* AgCu2SbTe4 [I-42m]: PBEsol density of states within about 0.2 eV of the Fermi level 0.275 states/eV per atom, shear modulus (Hill average) 16.90 GPa, Young's modulus (Hill average) 45.91 GPa, elastic constant C11 68.03 GPa, elastic constant C12 48.16 GPa, elastic constant C13 46.18 GPa
* TaSiGe [P3<sub>2</sub>12, No. 153]: BEEF-vdW density of states within about 0.2 eV of the Fermi level 0.360 states/eV per atom
* ordered W<sub>0.5</sub>Mo<sub>0.5</sub>Si<sub>0.5</sub>Ge<sub>1.5</sub> [Cm, No. 8]: HSEsol density of states within about 0.2 eV of the Fermi level 0.071 states/eV per atom, shear modulus (Hill average) 183.6 GPa, Young's modulus (Hill average) 428.4 GPa, Poisson's ratio (Hill average) 0.167, longitudinal speed of sound in a polycrystal 6.696 km/s, transverse speed of sound in a polycrystal 4.234 km/s
* hcp Ru [P6<sub>3</sub>/mmc, No. 194], uniaxial [11-20] strain of +1.5%: r2SCAN density of states within about 0.2 eV of the Fermi level 0.780 states/eV per atom, mean Fermi velocity 6.687 10⁵ m/s, energy relative to the unstrained cell 4.672 meV/atom, uniaxial stress, positive in tension 7.283 GPa
* YCuAl [P-62m, No. 189]: r2SCAN density of states within about 0.2 eV of the Fermi level 0.468 states/eV per atom
* V3N2 [R-3c]: rSCAN density of states within about 0.2 eV of the Fermi level 0.698 states/eV per atom
* CrIrTe [Cmcm, No. 63], +1.2% [010]/[001] shear strain: LDA density of states within about 0.2 eV of the Fermi level 0.408 states/eV per atom
* Ti<sub>2</sub>MoNi [P4/mmm, No. 123]: r2SCAN+SOC density of states within about 0.2 eV of the Fermi level 0.888 states/eV per atom, mean Fermi velocity 3.108 10⁵ m/s
* Ti<sub>6</sub>BSb<sub>2</sub> [P-62m, No. 189]: OFR2 density of states within about 0.2 eV of the Fermi level 0.441 states/eV per atom
* Ag<sub>2</sub>RuBr<sub>6</sub> [Fm-3m, No. 225], in the K<sub>2</sub>RuBr<sub>6</sub> lattice: r2SCAN density of states within about 0.2 eV of the Fermi level 0.510 states/eV per atom, spin polarisation near the Fermi level -100 %, largest spin moment on one atom 1.432 μB
* V<sub>3</sub>C<sub>2</sub> [R-3c, No. 167]: vdW-DF3-opt2 density of states within about 0.2 eV of the Fermi level 0.667 states/eV per atom
* Pd<sub>3</sub>Cu [Pmm2, No. 25]: HSE06 density of states within about 0.2 eV of the Fermi level 0.667 states/eV per atom, mean Fermi velocity 4.223 10⁵ m/s